Calculated properties

orthorhombic copper germanium telluride (010)/orthorhombic scandium aluminate (001) by r2SCAN+rVV10 -> shortest distance across the interface 1.98 angstrom, interface dipole 0.27 eV
cubic boron arsenide (111)B/orthorhombic barium zinc oxysulfide (110) by r2SCAN+rVV10 -> interface separation energy 2.62 J/m², shortest distance across the interface 1.35 angstrom, interface dipole 1.94 eV
orthorhombic magnesium silicon nitride (100)/zircon-type terbium arsenate (110) interface by r2SCAN+rVV10 with HSE06 band edges (remark: 4f levels left out) -> valence band offset ΔEv (positive if lower in TbAsO4) 1.84 eV, conduction band offset ΔEc (positive if lower in TbAsO4) 1.43 eV
In in place of Ge or Si at the interface of PtSi(110) on Si0.5Ge0.5(111), 1.25×10¹⁴ per cm² by HSE06 (remark: the Fermi level reaches a band edge; an idealized interface; the same calculation in r2SCAN failed its lab check) -> electron injection barrier at the contact 0.98 eV, hole barrier height -0.06 eV
α-Ta(100)/B1 sodium iodide (100) by r2SCAN+rVV10 -> shortest distance across the interface 3.34 angstrom, interface dipole 1.88 eV
orthorhombic Ba3P4(010)/cubic germanium(110) interface by r2SCAN+rVV10 with HSE06 band edges -> valence band offset ΔEv (positive if lower in Ge) -0.39 eV, conduction band offset ΔEc (positive if lower in Ge) 0.01 eV
brownmillerite-type dicalcium aluminate (010)/tetragonal hafnium oxide (100) by r2SCAN+rVV10 -> interface separation energy 2.08 J/m², shortest distance across the interface 1.75 angstrom, interface dipole 0.38 eV
amorphous SiO2/largely crystalline HfO2 with a mixed oxide layer of 50% Ba and 50% Po by r2SCAN (remark: a learned potential made the glass) -> change in thickness on adding the layer 3.160 angstrom, ΔE per cation vs. crystalline oxide -0.923 eV
Hf0.7B0.3O1.85 on 1L-WSe2 by r2SCAN with hybrid band edges (remark: a learned potential made the glass; this method failed its lab check) -> conduction band offset ΔEc (positive if lower in WSe2) 1.556 eV, valence band offset ΔEv (positive if lower in Hf0.7B0.3O1.85) 3.497 eV
platinum digermanide/zinc oxide (000-1) by r2SCAN -> interfacial energy σ 1.05 J/m²
I-42d CuInS2(103) on I-42d CuAlSe2(103), fit 4 by r2SCAN+rVV10 (remark: not checked against measurements) -> valence band offset ΔEv (positive if lower in CuAlSe2) -0.02 eV, conduction band offset ΔEc (positive if lower in CuAlSe2) -1.19 eV
C49 zirconium disilicide (021)/orthorhombic zinc monoantimonide (100) by r2SCAN+rVV10 (remark: this method failed a lab check: work of separation) -> interface separation energy 1.12 J/m²
Pt3Ga/gallium nitride (000-1) by r2SCAN with HSE06 band edges (remark: this method failed its lab check) -> Schottky barrier height for electrons 2.10 eV, Schottky barrier height for holes 1.05 eV
bilayer with hafnium nitride bromide on top of In2Se3-tet by HSE06 with r2SCAN's spin-orbit shift -> theoretical Eg(In2Se3-tet) 1.504 eV, theoretical Eg(HfNBr) 2.972 eV
β-Ga2O3/β-(In0.125Ga0.875)2O3 heterojunction, strained to β-Al0.25Ga1.75O3 (−201) by a dielectric-dependent hybrid with spin–orbit coupling (remark: this method failed a lab check: barrier for holes) -> valence band offset ΔEv (positive if lower in β-(In0.125Ga0.875)2O3) -0.168 eV
P63/mmc Ti3AlC2(0001) on Fm-3m Li2Se(111) by r2SCAN+rVV10 (remark: this method failed a lab check: work of separation) -> interface separation energy 0.86 J/m²